DFT results

PBEsol predicts that neutral In on the Au site (3-fold site) in Ca$_3$Au$_4$Zn$_2$In$_2$ (P$\bar{3}$m1) (33-atom supercell, referenced to the pure elements) has an energy of formation of 0.63 eV.
LDA gives the (10$\bar{1}$0) CuSe$_2$ surface (P6$_3$/mmc) (9.8 Å thick layer) a density of states N(E) averaged over approximately E$_F$ ± 0.2 eV of 0.537 states/eV per atom.